DFT results

* In2CN (R-3m), neutral C vacancy, 28-atom cell, from the pure elements: SevenNet-l3i5 (machine-learned potential) defect formation enthalpy ΔH<sub>f</sub> -4.12 eV
* tetragonal Co<sub>3</sub>S<sub>4</sub> (#141), neutral cobalt-site vacancy (VCo) (4-fold site), 28-atom cell, Co-rich: PBEsol defect formation enthalpy ΔH<sub>f</sub> 1.59 eV
* orthorhombic WIr<sub>3</sub>O<sub>8</sub> (#71), neutral oxygen-site vacancy (VO) (site 3 of 3), 24-atom cell, from the pure elements: TPSS (remark: doubtful: it includes the strain energy of another functional's geometry) defect formation enthalpy ΔH<sub>f</sub> 4.12 eV
* SrZrNi4P4 (C2/m), neutral O interstitial, 30-atom cell, from the pure elements: PBE (remark: doubtful: it includes the strain energy of another functional's geometry) defect formation enthalpy ΔH<sub>f</sub> -0.19 eV
* BaSrCd4As4 (P-3m1), neutral Cd-on-As antisite (4-fold site), 30-atom cell, from the pure elements: PBE defect formation enthalpy ΔH<sub>f</sub> 2.40 eV
* tetragonal LaCo<sub>2</sub>C<sub>2</sub> (#139), neutral lanthanum-site vacancy (VLa), 25-atom cell, from the pure elements: PBEsol defect formation enthalpy ΔH<sub>f</sub> 2.22 eV
* rhombohedral InGaN<sub>2</sub> (#160), neutral indium-on-gallium antisite defect (InGa), 28-atom cell, from the pure elements: PET-OMat-S (machine-learned potential) defect formation enthalpy ΔH<sub>f</sub> 0.86 eV
* γ-Si<sub>3</sub>N<sub>4</sub>, neutral nitrogen-site vacancy (VN), 28-atom cell, N-rich: SevenNet-0 (machine-learned potential) defect formation enthalpy ΔH<sub>f</sub> 5.51 eV